Computed values

| formula | system | functional | remark | result |
|---|---|---|---|---|
| N-terminated ε-TaN(10-11) with one Ta atom 0.6 Å below the surface replaced by Sc | - | r2SCAN+rVV10 on rescaled rev-vdW-DF2 geometries | the same calculation in rev-vdW-DF2 missed its lab check on pure metals | substitution energy (Sc taken from solid Sc, Ta returned to solid Ta) -1.98 eV; segregation energy (from the like site 3.7 Å deep, negative if this site is favored) -0.71 eV |
| Mo substituting for one Ti atom in the outermost layer of the Si/Ti-terminated C54-TiSi2(131) surface | c > b > a cell setting | rev-vdW-DF2 | this method missed its lab check on pure metals | substitution energy (Mo taken from solid Mo, Ti returned to solid Ti) 0.67 eV; segregation energy (from the like site 4.6 Å deep, negative if this site is favored) 0.44 eV |